DFT results

r²SCAN predicts that the complex formed by a Zr-on-La substitution and H in an interstitial position in hexagonal lanthana (defect charge 0, O site with CN = 4, host d(O–La) = 2.37–2.45 Å) (remark: such values missed their lab check, which had only other elements) has an initial-state La 3d binding-energy shift from the perfect crystal (one atom 1.9 Å from the defect's centre) of 0.04 eV, an initial-state La 3d binding-energy shift from the perfect crystal (mean over 2 atoms 3.3 Å from the defect's centre, the lower in value of 2 sorts there) of 0.02 eV, an initial-state La 3d binding-energy shift from the perfect crystal (one atom 3.3 Å from the defect's centre, the higher in value of 2 sorts there) of 0.21 eV, an initial-state La 3d binding-energy shift from the perfect crystal (one atom 3.4 Å from the defect's centre) of 0.19 eV, an initial-state La 3d binding-energy shift from the perfect crystal (one atom 4.3 Å from the defect's centre) of 0.24 eV and an initial-state La 3d binding-energy shift from the perfect crystal (one atom 4.4 Å from the defect's centre) of -0.23 eV.

r²SCAN gives a vanadium-on-Al substitution in rhombohedral LAO (charge state +2) (remark: such values missed their lab check, which had only other elements) an initial-state La 3d binding-energy shift from the perfect crystal (mean over 8 atoms 3.4 Å from the defect's centre) of 0.24 eV and an initial-state Al 2p binding-energy shift from the perfect crystal (mean over 2 atoms 3.8 Å from the defect's centre) of 0.30 eV.